r²SCAN gives the (110) surface of VCr2Mn (F-43m) (10.0 Å film) (remark: doubtful: the run may have ended in a false, metastable or unconverged electronic or spin state) a magnetization M of 0.89 μB/atom.
r²SCAN predicts that KMnVF₆ (P312) has a magnetization M of 0.78 μB/atom.
HSE06 predicts that TiMoAl₄ (Imma) has a magnetization M of 0.09 μB/atom.
PBEsol predicts that a (001)-cut slab of Fe₂PdNi₆ (thickness ≈ 7 Å, indices referred to the ordered cell, Mn substituted for the outermost Ni) has a magnetization M of 1.82 μB/atom.
r²SCAN gives YU3Bi4 (Pm-3m) a magnetization M of 1.11 μB/atom.
r²SCAN gives LaRuCo2 (R3m) a magnetization M of 0.84 μB/atom.
r²SCAN gives the (001) surface of Ba2CuP2O8 (C2/m) (19.8 Å film) (remark: not the ground state) a magnetization M of 0.08 μB/atom.
optPBE-vdW predicts that a (110)-oriented Mn₂CoSn surface (F4̄3m) (4.2 Å slab) (remark: doubtful: the cells may be in different spin or electronic states, so their differences needn't come from the stated change) has a magnetization M of 2.10 μB/atom.
r2SCAN+rVV10 predicts that Rh2Ni3 (Immm) has a magnetization M of 0.90 μB/atom.
HSE06 gives a (112̄0)-oriented Pb₂TaRuO₆ surface (R3̄) (11.3 Å slab) a magnetization M of 0.10 μB/atom.
PBEsol predicts that a (010)-oriented FePt₃Ni₄ surface (Immm) (5.6 Å slab) has a magnetization M of 0.86 μB/atom.
PBEsol predicts that a (101)-cut slab of Fe₃Pt₂Pd (~10 Å thick ({301} of the parent tetragonal lattice), outermost Pt replaced by Mn) has a magnetization M of 1.93 μB/atom.
PBEsol predicts that Mg₃La₂Co₂ (C2/m) has a magnetization M of 0.10 μB/atom.
r2SCAN+SOC predicts that BaCoF₆ (R3̄m) has a magnetization M of 0.62 μB/atom.
r2SCAN+rVV10 predicts that MnFe₃Se₄F₄ (P3m1) has a magnetization M of 1.25 μB/atom.
PBEsol gives the (311) surface of NpO2 (Fm-3m) (8.0 Å film) a magnetization M of 1.00 μB/atom.
Experiment gives CoFe (Pm-3m) a saturation moment per atom of 2.42 μB (ordered alloy). LDA (VWN) gives CoFe (Pm-3m) a magnetization M of 2.18 μB/atom.
PBEsol gives the (100) surface of CuNb2O6 (P-1) (7.3 Å film) (remark: not the ground state) a magnetization M of 0.11 μB/atom.
SOGGA gives MoRhCo₂ (P3m1) a magnetization M of 0.79 μB/atom.
r²SCAN predicts that RhNi₄ (I4/m) has a magnetization M of 0.78 μB/atom.
HSE06 gives a (010)-cut slab of Ba₃IrO₆ (thickness ≈ 12 Å, indices referred to the ordered cell, Se substituted for the outermost O) a magnetization M of 0.20 μB/atom.
r2SCAN+rVV10 predicts that Cr₄AgZnSe₈ (F4̄3m) has a magnetization M of 0.81 μB/atom.
PBEsol gives MnCo₅ (P4/mmm) (remark: doubtful) a magnetization M of 0.92 μB/atom.
r²SCAN gives a (110)-oriented FePd₄ surface (I4/m) (4.3 Å slab) a magnetization M of 0.95 μB/atom.